wurtz-stannite Cu2CdSiS4, point defect Rh_Cu, substitution level 1/8 by PBEsol -> computed energy of the lowest unoccupied state relative to the highest occupied state 0.197 eV
4H-SnS2, point defect Bi_S (site 2 of 2), substitution level 1/16 by r2SCAN+D3(BJ) -> computed energy of the lowest unoccupied state relative to the highest occupied state 0.000 eV
pyrite-type PdN2 (space group Pa-3), Rh substituting for Pd, 1 in 8 by SG4 -> computed energy of the lowest unoccupied state relative to the highest occupied state 0.000 eV
trigonal In2AlPAs2 (space group P3m1), neutral point defect V_P (next to 3 Al and 1 In), simulation box of 48 atoms by r²SCAN (remark: doubtful: the moment doesn't fit the electron count, so bands are partly filled on this k-mesh) -> computed energy of the lowest unoccupied state relative to the highest occupied state 0.000 eV